Simulation summary

tetragonal ordered Rb1.5K0.5S (P-4m2), P_S center, 1 out of 8; r2SCAN meta-GGA; lattice constant a: 5.457 Å; lattice constant c: 7.743 Å; mean distance from the doped site to its 8 nearest neighbours: 3.413 Å; change in volume per atom: 1.565 %
monoclinic HfGe2SiO8 (Pm); r2SCAN meta-GGA; lattice constant a: 4.453 Å; lattice constant b: 2.913 Å; lattice constant c: 8.977 Å
Ga3Al2PAs4 (P1); r2SCAN meta-GGA; lattice constant a: 3.980 Å; lattice constant b: 5.627 Å; lattice constant c: 10.53 Å
rhombohedral PbB2ZrO6 (R-3); r2SCAN meta-GGA; lattice constant a: 5.080 Å; lattice constant c: 16.66 Å